Calculated properties

1. CuAlTeSe (space group I2_12_12_1): HSE06 hybrid DFT calculated E_g^dir 1.83 eV, calculated E_g^SOC 1.67 eV
2. SrAlSiN3 (space group P2_1): HSE06 hybrid DFT calculated E_g^dir 4.76 eV, mass density 4.20 g/cm³, energy relative to competing phases 6 meV/atom; vs lab value: SrAlSiN3 (orthorhombic, Cmc21): density = 4.145 g/cm³ (calculated from X-ray cell)
3. C4H4N2 (space group Pnnm): HSE06 hybrid DFT calculated E_g^dir 4.51 eV
4. HfSiO4 (space group I4_1/amd): HSE06 hybrid DFT calculated E_g^dir 7.63 eV, calculated E_g^SOC 7.24 eV; vs lab value: HfSiO4 (amorphous): band gap = 6.0 eV
5. Ruddlesden-Popper Sr3Fe2O6: HSE06 hybrid DFT calculated E_g^dir 3.56 eV
6. delta-Al(OH)3: HSE06 hybrid DFT calculated E_g^dir 8.01 eV
7. Cs2P3 (space group Fmmm): HSE06 hybrid DFT calculated E_g^dir 1.46 eV
8. scheelite-type ZrGeO4: r2SCANh calculated E_g^dir 5.73 eV, mass density 6.07 g/cm³, energy relative to competing phases -17 meV/atom